tetragonal ordered W1.5Mo0.5Ru (P4/mmm, #123) was studied in HSE12s, where its calculated Eg equals 0.00 eV.

MgZn5TeSSe4 (Cm) was studied in r²SCAN, where its total (electronic + ionic) dielectric constant equals 9.2.

Within r²SCAN-L, tetragonal MgHf2Ti (P4/mmm, #123) is found to have an E_form of 0.05 eV/atom.

Within GGA-PBEsol, cubic CrFe4Cu (F-43m, #216) (remark: doubtful) is found to have a DOS near EF (about ±0.2 eV) of 1.004 states/eV per atom, a spin polarisation in the vicinity of the Fermi level of -37.43 %, a Voigt–Reuss–Hill shear modulus of 101.6 GPa, an E_Hill of 255.5 GPa, an elastic stiffness constant C11 of 296.4 GPa and an elastic stiffness constant C12 of 114.6 GPa.